Calculated properties

Formula; Case; Functional; Remark; ¹¹⁵In quadrupolar coupling constant C_Q [MHz]; Quadrupolar asymmetry parameter η_Q
amorphous InGaZnO4 (cooled at 3 K/ps); "In atom (bonded to 5 O; 2.50 Å from the defect) (the lower in coupling of 2 such) at an O vacancy holding two H (charge +2; as one H on metal and a hydroxyl; the missing O was bonded to 2 In and 1 Zn; nearest metals In at 2.1 Å, Zn at 2.1 Å, In at 2.2 Å, Ga at 2.9 Å and Zn at 3.4 Å)"; r2SCAN meta-GGA; "such values missed their lab check, which had only other elements; a learned potential made the glass"; 355; 0.80